Simulation summary

r²SCAN with spin–orbit coupling gives BaAg (Pnma) (relaxed using the r2SCAN functional, b the shortest axis and a the longest) a specific Sharvin conductance, (001) plane of 0.238 ×10¹⁵ S/m², a specific Sharvin conductance, (100) plane of 0.228 ×10¹⁵ S/m², a specific Sharvin conductance, (010) plane of 0.273 ×10¹⁵ S/m², a specific Sharvin conductance, (110) plane of 0.274 ×10¹⁵ S/m², a specific Sharvin conductance, (101) plane of 0.243 ×10¹⁵ S/m² and a specific Sharvin conductance, (011) plane of 0.269 ×10¹⁵ S/m².
TASK predicts that S-phase Al2CuMg (remark: not checked against measurements) has a specific Sharvin conductance, (111) plane of 0.640 ×10¹⁵ S/m² and a ballistic conductance per area, mean over all planes of 0.613 ×10¹⁵ S/m².
LAK predicts that YRhSi (Pnma) (r2SCAN cell and atomic positions, with c > a > b) has a specific Sharvin conductance, (001) plane of 0.265 ×10¹⁵ S/m², a specific Sharvin conductance, (100) plane of 0.281 ×10¹⁵ S/m², a specific Sharvin conductance, (010) plane of 0.404 ×10¹⁵ S/m², a specific Sharvin conductance, (110) plane of 0.382 ×10¹⁵ S/m², a specific Sharvin conductance, (101) plane of 0.292 ×10¹⁵ S/m² and a specific Sharvin conductance, (011) plane of 0.396 ×10¹⁵ S/m².
LAK predicts that La3Ir2 (R-3) (DFT-r2SCAN optimised crystal structure) (remark: the structure isn't fully relaxed) has a specific Sharvin conductance, (0001) plane of 0.235 ×10¹⁵ S/m², a specific Sharvin conductance, (10-10) plane of 0.266 ×10¹⁵ S/m², a specific Sharvin conductance, (11-20) plane of 0.263 ×10¹⁵ S/m² and a specific Sharvin conductance, (10-11) plane of 0.261 ×10¹⁵ S/m².
RPBE gives MgIn3 (Pm-3m) (remark: not checked against measurements) a specific Sharvin conductance, (001) plane of 0.755 ×10¹⁵ S/m², a specific Sharvin conductance, (110) plane of 0.770 ×10¹⁵ S/m², a specific Sharvin conductance, (111) plane of 0.760 ×10¹⁵ S/m² and a ballistic conductance per area, mean over all planes of 0.762 ×10¹⁵ S/m².
DFT-r2SCAN gives LaRhIn (P-62m) (DFT-r2SCAN optimised crystal structure) a specific Sharvin conductance, (0001) plane of 0.506 ×10¹⁵ S/m², a specific Sharvin conductance, (10-10) plane of 0.348 ×10¹⁵ S/m², a specific Sharvin conductance, (11-20) plane of 0.353 ×10¹⁵ S/m² and a specific Sharvin conductance, (10-11) plane of 0.495 ×10¹⁵ S/m².
DFT-r2SCAN predicts that LuNiAl2 (Cmcm) (DFT-r2SCAN optimised structure, a0 < c0 < b0) has a specific Sharvin conductance, (001) plane of 0.331 ×10¹⁵ S/m², a specific Sharvin conductance, (100) plane of 0.552 ×10¹⁵ S/m², a specific Sharvin conductance, (010) plane of 0.374 ×10¹⁵ S/m², a specific Sharvin conductance, (110) plane of 0.546 ×10¹⁵ S/m², a specific Sharvin conductance, (101) plane of 0.505 ×10¹⁵ S/m² and a specific Sharvin conductance, (011) plane of 0.385 ×10¹⁵ S/m².
LAK predicts that C14 Laves phase CsNa2 (P63/mmc) (r2SCAN structure) has a specific Sharvin conductance, (0001) plane of 0.166 ×10¹⁵ S/m², a specific Sharvin conductance, (10-10) plane of 0.196 ×10¹⁵ S/m², a specific Sharvin conductance, (11-20) plane of 0.196 ×10¹⁵ S/m² and a specific Sharvin conductance, (10-11) plane of 0.211 ×10¹⁵ S/m².
DFT-r2SCAN gives RuSb (Pnma) (r2SCAN structure, axes b < a < c) a specific Sharvin conductance, (001) plane of 0.554 ×10¹⁵ S/m², a specific Sharvin conductance, (100) plane of 0.537 ×10¹⁵ S/m², a specific Sharvin conductance, (010) plane of 0.693 ×10¹⁵ S/m², a specific Sharvin conductance, (110) plane of 0.681 ×10¹⁵ S/m², a specific Sharvin conductance, (101) plane of 0.515 ×10¹⁵ S/m² and a specific Sharvin conductance, (011) plane of 0.700 ×10¹⁵ S/m².
DFT-PBEsol gives HfWSi (Pnma) (r2SCAN cell and atomic positions, with c > a > b) a specific Sharvin conductance, (001) plane of 0.377 ×10¹⁵ S/m², a specific Sharvin conductance, (100) plane of 0.442 ×10¹⁵ S/m², a specific Sharvin conductance, (010) plane of 0.333 ×10¹⁵ S/m², a specific Sharvin conductance, (110) plane of 0.355 ×10¹⁵ S/m², a specific Sharvin conductance, (101) plane of 0.413 ×10¹⁵ S/m² and a specific Sharvin conductance, (011) plane of 0.332 ×10¹⁵ S/m².
DFT-r2SCAN predicts that delta-Ni5Ga3 (in the setting with a < b) (remark: not checked against measurements) has a specific Sharvin conductance, (001) plane of 0.590 ×10¹⁵ S/m², a specific Sharvin conductance, (100) plane of 0.645 ×10¹⁵ S/m², a specific Sharvin conductance, (010) plane of 0.484 ×10¹⁵ S/m², a specific Sharvin conductance, (110) plane of 0.570 ×10¹⁵ S/m², a specific Sharvin conductance, (101) plane of 0.594 ×10¹⁵ S/m² and a specific Sharvin conductance, (011) plane of 0.580 ×10¹⁵ S/m².
r²SCAN with spin–orbit coupling predicts that Rh2As (Fm-3m) (DFT-r2SCAN optimised crystal structure) has a specific Sharvin conductance, (001) plane of 0.747 ×10¹⁵ S/m², a specific Sharvin conductance, (110) plane of 0.708 ×10¹⁵ S/m² and a specific Sharvin conductance, (111) plane of 0.722 ×10¹⁵ S/m².
DFT-PBEsol predicts that Y3Pt2Ga9 (Immm) (r²SCAN geometry, a < b < c setting) has a specific Sharvin conductance, (111) plane of 0.414 ×10¹⁵ S/m².
LAK gives PtGa (P213) (r2SCAN structure) a specific Sharvin conductance, (001) plane of 0.272 ×10¹⁵ S/m², a specific Sharvin conductance, (110) plane of 0.271 ×10¹⁵ S/m² and a specific Sharvin conductance, (111) plane of 0.276 ×10¹⁵ S/m².
DFT-HSE06 gives TaRuTe4 (Pmn21) (r2SCAN structure, axes a < b < c) (remark: without dispersion, so weakly bound layers or chains may lie too far apart) a specific Sharvin conductance, (001) plane of 0.0569 ×10¹⁵ S/m², a specific Sharvin conductance, (100) plane of 0.266 ×10¹⁵ S/m², a specific Sharvin conductance, (010) plane of 0.0649 ×10¹⁵ S/m², a specific Sharvin conductance, (110) plane of 0.255 ×10¹⁵ S/m², a specific Sharvin conductance, (101) plane of 0.257 ×10¹⁵ S/m² and a specific Sharvin conductance, (011) plane of 0.0647 ×10¹⁵ S/m².
DFT-HSE06 gives PdTl2 (I4/mcm) (DFT-r2SCAN optimised crystal structure) a specific Sharvin conductance, (001) plane of 0.467 ×10¹⁵ S/m², a specific Sharvin conductance, (100) plane of 0.532 ×10¹⁵ S/m², a specific Sharvin conductance, (110) plane of 0.515 ×10¹⁵ S/m², a specific Sharvin conductance, (101) plane of 0.484 ×10¹⁵ S/m² and a specific Sharvin conductance, (111) plane of 0.510 ×10¹⁵ S/m².
DFT-r2SCAN predicts that alpha-NbPt3 (DFT-r2SCAN optimised structure, a0 < c0 < b0) has a specific Sharvin conductance, (111) plane of 0.504 ×10¹⁵ S/m².
DFT-HSE06 predicts that W (Im-3m) (DFT-r2SCAN optimised crystal structure) has a specific Sharvin conductance, (001) plane of 0.796 ×10¹⁵ S/m², a specific Sharvin conductance, (110) plane of 0.713 ×10¹⁵ S/m² and a specific Sharvin conductance, (111) plane of 0.750 ×10¹⁵ S/m².
DFT-HSE06 predicts that Ta3Al2C (P4132) (r2SCAN structure) has a specific Sharvin conductance, (001) plane of 0.219 ×10¹⁵ S/m², a specific Sharvin conductance, (110) plane of 0.208 ×10¹⁵ S/m² and a specific Sharvin conductance, (111) plane of 0.208 ×10¹⁵ S/m².
DFT-r2SCAN predicts that ZrPtSi (Pnma) (r2SCAN cell and atomic positions, with c > a > b) has a specific Sharvin conductance, (111) plane of 0.0609 ×10¹⁵ S/m².
DFT-PBEsol gives Zr5Pb3Si (P63/mcm) (DFT-r2SCAN optimised crystal structure) a specific Sharvin conductance, (0001) plane of 0.418 ×10¹⁵ S/m², a specific Sharvin conductance, (10-10) plane of 0.242 ×10¹⁵ S/m², a specific Sharvin conductance, (11-20) plane of 0.246 ×10¹⁵ S/m² and a specific Sharvin conductance, (10-11) plane of 0.378 ×10¹⁵ S/m².
DFT-PBEsol predicts that Ti3AlC2 (P63/mmc) (remark: not checked against measurements) has a specific Sharvin conductance, (0001) plane of 0.176 ×10¹⁵ S/m², a specific Sharvin conductance, (10-10) plane of 0.470 ×10¹⁵ S/m², a specific Sharvin conductance, (11-20) plane of 0.456 ×10¹⁵ S/m², a specific Sharvin conductance, (10-11) plane of 0.466 ×10¹⁵ S/m² and a ballistic conductance per area, mean over all planes of 0.389 ×10¹⁵ S/m².
DFT-HSE06 predicts that Zr2Zn (I4/mmm) (DFT-r2SCAN optimised crystal structure) (remark: the lattice has imaginary phonons at 295 K in one or more functionals) has a specific Sharvin conductance, (001) plane of 0.392 ×10¹⁵ S/m², a specific Sharvin conductance, (100) plane of 0.613 ×10¹⁵ S/m², a specific Sharvin conductance, (110) plane of 0.584 ×10¹⁵ S/m², a specific Sharvin conductance, (101) plane of 0.602 ×10¹⁵ S/m² and a specific Sharvin conductance, (111) plane of 0.580 ×10¹⁵ S/m².
DFT-r2SCAN gives fcc Ca (DFT-r2SCAN optimised crystal structure) a specific Sharvin conductance, (001) plane of 0.617 ×10¹⁵ S/m², a specific Sharvin conductance, (110) plane of 0.581 ×10¹⁵ S/m² and a specific Sharvin conductance, (111) plane of 0.576 ×10¹⁵ S/m².
DFT-HSE06 gives HfCuSi (Pnma) (r2SCAN structure, axes b < a < c) a specific Sharvin conductance, (001) plane of 0.332 ×10¹⁵ S/m², a specific Sharvin conductance, (100) plane of 0.466 ×10¹⁵ S/m², a specific Sharvin conductance, (010) plane of 0.370 ×10¹⁵ S/m², a specific Sharvin conductance, (110) plane of 0.389 ×10¹⁵ S/m², a specific Sharvin conductance, (101) plane of 0.432 ×10¹⁵ S/m² and a specific Sharvin conductance, (011) plane of 0.364 ×10¹⁵ S/m².
DFT-HSE06 gives LiRuGa2 (Fm-3m) (DFT-r2SCAN optimised crystal structure) a specific Sharvin conductance, (001) plane of 0.865 ×10¹⁵ S/m², a specific Sharvin conductance, (110) plane of 0.859 ×10¹⁵ S/m² and a specific Sharvin conductance, (111) plane of 0.851 ×10¹⁵ S/m².
LAK gives Cu3Au-type TiPt3 (DFT-r2SCAN optimised crystal structure) a specific Sharvin conductance, (001) plane of 0.188 ×10¹⁵ S/m², a specific Sharvin conductance, (110) plane of 0.202 ×10¹⁵ S/m² and a specific Sharvin conductance, (111) plane of 0.205 ×10¹⁵ S/m².
LAK gives CsHg2 (Imma) (r2SCAN structure, axes a < b < c) a specific Sharvin conductance, (001) plane of 0.242 ×10¹⁵ S/m², a specific Sharvin conductance, (100) plane of 0.309 ×10¹⁵ S/m², a specific Sharvin conductance, (010) plane of 0.249 ×10¹⁵ S/m², a specific Sharvin conductance, (110) plane of 0.296 ×10¹⁵ S/m², a specific Sharvin conductance, (101) plane of 0.278 ×10¹⁵ S/m² and a specific Sharvin conductance, (011) plane of 0.249 ×10¹⁵ S/m².
LAK gives Ca4Rh3H12 (Im-3m) (r2SCAN structure) a specific Sharvin conductance, (001) plane of 0.321 ×10¹⁵ S/m², a specific Sharvin conductance, (110) plane of 0.395 ×10¹⁵ S/m² and a specific Sharvin conductance, (111) plane of 0.439 ×10¹⁵ S/m².
DFT-r2SCAN gives LaRhIn2 (Cmcm) (DFT-r2SCAN optimised structure, a0 < c0 < b0) a specific Sharvin conductance, (111) plane of 0.369 ×10¹⁵ S/m².
DFT-HSE06 gives YZn3 (Pnma) (r2SCAN cell and atomic positions, with c > a > b) a specific Sharvin conductance, (111) plane of 0.459 ×10¹⁵ S/m².
r²SCAN with spin–orbit coupling gives HgCd2 (I4/mmm) (r2SCAN structure) a specific Sharvin conductance, (001) plane of 0.609 ×10¹⁵ S/m², a specific Sharvin conductance, (100) plane of 0.615 ×10¹⁵ S/m², a specific Sharvin conductance, (110) plane of 0.629 ×10¹⁵ S/m², a specific Sharvin conductance, (101) plane of 0.643 ×10¹⁵ S/m² and a specific Sharvin conductance, (111) plane of 0.645 ×10¹⁵ S/m².